* Na2Sc2TeS6 (space group C2/m): DFT-r2SCAN zz component of the Na electric-field-gradient tensor in its principal axis system -0.33 ×10²¹ V/m², Na quadrupolar asymmetry parameter η_Q 0.57, unsigned quadrupole coupling constant (QCC) of Na 0.821 MHz, highest Na NQR frequency 0.432 MHz, zz component of the Sc electric-field-gradient tensor in its principal axis system 0.58 ×10²¹ V/m², Sc quadrupolar asymmetry parameter η_Q 0.48